DFT results

CTaV2 (Cmcm, No. 63) / r2SCAN (remark: without LO-TO splitting) / highest optical phonon frequency at Γ: 575 cm⁻¹
LaPdPtY (F-43m, No. 216) / SCAN / calculated Eg: 0.00 eV